## interfacial Mo in the Rh(111)/Si₃N₄(0001) coincidence interface (beta polymorph of Si₃N₄), substituting for Rh 0.8 Å from the interface plane, one solute atom per 1.56 nm², matched at 25:3 surface cells, rotated by 30°, Si₃N₄ strained by 2% and 2%
r2SCAN results
remark: not checked against measurements; an idealized interface, with no sites tried inside the Si3N4
solute segregation energy, referenced to a substitutional site in bulk Rh (negative values favour segregation): -0.07 eV

## Ni at the Σ11 (113)[1-10] symmetric tilt grain boundary in fcc Rh, substituting on the most compressed Rh site, one solute atom per 0.84 nm²
r2SCAN results
remark: this method missed its lab check
solute segregation energy, referenced to a substitutional site in bulk Rh (negative values favour segregation): -0.04 eV

## Mo at the Rh(111)/α-quartz SiO₂(0001) coincidence interface with O-terminated SiO₂, solute at the most compressed of the Rh sites, 0.81 nm² of interface per solute, matching 13:4 surface unit cells, rotated 13.9°, SiO₂ at -1.5% and -1.5% strain
r2SCAN results
remark: not checked against measurements; an idealized interface, with no sites tried inside the SiO2
solute segregation energy, referenced to a substitutional site in bulk Rh (negative values favour segregation): -1.08 eV

## S at the coincidence interface of Rh(111) with N-terminated WC-type TaN(0001), one solute atom per 1.00 nm², matched at 16:13 surface cells, rotated by 13.9°, TaN strained by 1.5% and 1.5%
r2SCAN results
remark: not checked against measurements; an idealized interface, with no sites tried inside the TaN
segregation energy at the most stable site, relative to a substitutional site in bulk Rh (negative = favorable segregation): -1.30 eV

## Cl at the metal/ceramic-type coincidence boundary joining Rh(111) to the Si-terminated (111) face of 3C-SiC, energetically preferred interstitial site, solute coverage of one atom per 0.75 nm², surface unit cells matched 4:3, relative rotation 30°, 0.7% and 0.7% strain on SiC
r2SCAN results
remark: not checked against measurements; an idealized interface, with no sites tried inside the SiC
solute segregation energy, referenced to a substitutional site in bulk Rh (negative values favour segregation): 0.83 eV

## fluorine segregated at the Rh(111)∥N-terminated wz-AlN(0001̄) coincidence interface, solute coverage 1 atom per 0.75 nm², 4:3 coincidence cell, 30° rotation, AlN strained -0.1% and -0.1%
RPBE results
remark: not checked against measurements; an idealized interface, with no sites tried inside the AlN
segregation energy at the most stable site, relative to a substitutional site in bulk Rh (negative = favorable segregation): -1.64 eV

## S at the Rh/TiN coincidence phase boundary with (111) planes facing each other and Ti-terminated TiN, solute at the most compressed of the Rh sites, 1.00 nm² of interface per solute, matching 16:13 surface unit cells, rotated 13.9°, TiN at -0.4% and -0.4% strain
r2SCAN results
remark: not checked against measurements; an idealized interface, with no sites tried inside the TiN
solute segregation energy, referenced to a substitutional site in bulk Rh (negative values favour segregation): -0.30 eV

## Si impurity at the coincidence-matched Rh(111)/bilayer-graphene heterointerface, one solute in every 0.81 nm², 13:16 surface cells coincident, 13.9° twist, graphene lattice strained by -1.6% and -1.6%
rev-vdW-DF2 results
remark: not checked against measurements; an idealized interface, with no sites tried inside the graphene
segregation energy at the most stable site, relative to a substitutional site in bulk Rh (negative = favorable segregation): -0.56 eV

## manganese at the coherent Rh(111)//Ru(0001) interphase boundary, solute replaces Rh, solute–interface distance 1.1 Å, concentration 1 atom per 0.75 nm², surface meshes matched 1:1, azimuthal rotation 0°, epitaxial strains in Ru of -0.6% and -0.6%
r2SCAN results
remark: not checked against measurements; an idealized interface, with no sites tried inside the Ru
solute segregation energy, referenced to a substitutional site in bulk Rh (negative values favour segregation): 0.29 eV